| formula | case | method | remark | closest I(ads)–Rh(surf) contact [Å] | d_I–H of the adsorbed species [Å] |
|---|---|---|---|---|---|
| HI on Rh(111) with 9.9 preadsorbed CO per nm² | simulation cell of 1.01 nm² in the surface plane | rev-vdW-DF2 | the layer rearranges into a higher form than its reference, and a lower one may exist | 2.71 | 1.66 |